Simulation summary

Sn2Ge3Si3 (P3m1), Ga substituting for Si (site 3 of 3), 1 in 12 by GGA-PBE (remark: doubtful: it includes the strain energy of another functional's geometry) -> substitutional energy -0.22 eV
Mo2STe3 (P3m1, trigonal), Sb dopant on a Te site (site 2 of 3), 1 in 12 by SCAN (remark: doubtful: it includes the strain energy of another functional's geometry) -> substitutional energy 1.16 eV